Simulation summary

orthorhombic calcium tin germanide (Ca₆SnGe₂) in Immm by r2SCAN meta-GGA → plasma frequency ωp 2.13 eV, RMS Fermi velocity 5.33 ×10⁵ m/s, ρ·λ 70.6 ×10⁻¹⁶ Ω m², min. plasma freq. 0.97 eV, ħω_p (max) 3.39 eV, ρ0λ along the best axis 33.9 ×10⁻¹⁶ Ω m²